Calculated properties

With scalar-relativistic MP2, we obtain for an isolated neutral Ir–Au atom pair (pair energy minus the sum of the isolated-atom energies, lowest state found) (remark: not checked against measurements; lacks spin-orbit coupling, which matters here) an interaction energy (2.4 Å apart) of -2.360 eV.
With scalar-relativistic Hartree-Fock, we obtain for an isolated neutral Co–Sr atom pair (pair energy minus the sum of the isolated-atom energies, lowest state found) (remark: not checked against measurements) an interaction energy (2 Å apart) of 5.128 eV and an interaction energy (2.2 Å apart) of 3.624 eV.
Calculations on an isolated neutral P–As atom pair (pair energy minus the sum of the isolated-atom energies, lowest state found) with scalar-relativistic r²SCAN (remark: not checked against measurements) yield an interaction energy (0.2 Å apart) of 9355.3 eV, an interaction energy (0.25 Å apart) of 5826.8 eV, an interaction energy (0.3 Å apart) of 3773.6 eV, an interaction energy (0.35 Å apart) of 2552.5 eV, an interaction energy (0.4 Å apart) of 1802.0 eV and an interaction energy (0.45 Å apart) of 1321.5 eV.
Calculations on an isolated neutral Mo–Cs atom pair (pair energy minus the sum of the isolated-atom energies, lowest state found) with scalar-relativistic r²SCAN (remark: not checked against measurements) yield an interaction energy (2.4 Å apart) of 1.164 eV, an interaction energy (2.6 Å apart) of 0.472 eV, an interaction energy (2.8 Å apart) of 0.054 eV and an interaction energy (3 Å apart) of -0.217 eV.
Calculations on an isolated neutral Cd–Lu atom pair (pair energy minus the sum of the isolated-atom energies, lowest state found) with scalar-relativistic CCSD(T) (remark: not checked against measurements) yield an interaction energy (0.45 Å apart) of 5298.1 eV, an interaction energy (1 Å apart) of 246.7 eV, an interaction energy (1.1 Å apart) of 158.0 eV, an interaction energy (1.2 Å apart) of 103.5 eV, an interaction energy (1.3 Å apart) of 68.81 eV and an interaction energy (1.4 Å apart) of 46.29 eV.
Calculations on an isolated neutral Nb–Sb atom pair (pair energy minus the sum of the isolated-atom energies, lowest state found) with scalar-relativistic CCSD(T) (remark: not checked against measurements) yield an interaction energy (1.6 Å apart) of 21.35 eV, an interaction energy (1.8 Å apart) of 7.949 eV, an interaction energy (2 Å apart) of 1.206 eV, an interaction energy (2.2 Å apart) of -1.625 eV and an interaction energy (2.4 Å apart) of -2.481 eV.
Calculations on an isolated pair of neutral H and Zr atoms (lowest electronic state found, relative to the separate atoms) with scalar-relativistic r²SCAN (remark: not checked against measurements; r2SCAN's free Zr atom has a configuration that isn't the lowest in CCSD(T)) yield an interaction energy (0.4 Å apart) of 196.8 eV, an interaction energy (0.45 Å apart) of 147.7 eV, an interaction energy (0.5 Å apart) of 111.5 eV, an interaction energy (0.6 Å apart) of 64.85 eV, an interaction energy (0.7 Å apart) of 38.82 eV and an interaction energy (0.8 Å apart) of 23.69 eV.
With scalar-relativistic PBE0, we obtain for an isolated neutral H–V atom pair (pair energy minus the sum of the isolated-atom energies, lowest state found) (remark: not checked against measurements) an interaction energy (1.2 Å apart) of -0.255 eV and an interaction energy (1.3 Å apart) of -1.306 eV.
With scalar-relativistic LDA, we obtain for an isolated neutral He–N atom pair (pair energy minus the sum of the isolated-atom energies, lowest state found) (remark: not checked against measurements) an interaction energy (0.25 Å apart) of 262.8 eV, an interaction energy (0.3 Å apart) of 175.4 eV, an interaction energy (0.35 Å apart) of 119.3 eV, an interaction energy (0.4 Å apart) of 82.23 eV, an interaction energy (0.45 Å apart) of 57.32 eV and an interaction energy (0.5 Å apart) of 40.36 eV.
Calculations on an isolated pair of neutral C and Cu atoms (lowest electronic state found, relative to the separate atoms) with scalar-relativistic LDA (remark: not checked against measurements) yield an interaction energy (1.5 Å apart) of -2.896 eV.
With scalar-relativistic Hartree-Fock, we obtain for an isolated pair of neutral Xe and Ir atoms (lowest electronic state found, relative to the separate atoms) (remark: not checked against measurements; lacks spin-orbit coupling, which matters here) an interaction energy (2 Å apart) of 6.082 eV, an interaction energy (2.2 Å apart) of 3.328 eV, an interaction energy (2.4 Å apart) of 1.828 eV, an interaction energy (2.6 Å apart) of 1.075 eV and an interaction energy (2.8 Å apart) of 0.721 eV.
Calculations on an isolated neutral Br–Cd atom pair (pair energy minus the sum of the isolated-atom energies, lowest state found) with scalar-relativistic Hartree-Fock (remark: not checked against measurements) yield an interaction energy (1.3 Å apart) of 52.34 eV, an interaction energy (1.4 Å apart) of 34.60 eV, an interaction energy (1.5 Å apart) of 22.73 eV, an interaction energy (1.6 Å apart) of 14.66 eV, an interaction energy (1.8 Å apart) of 5.365 eV and an interaction energy (2 Å apart) of 1.079 eV.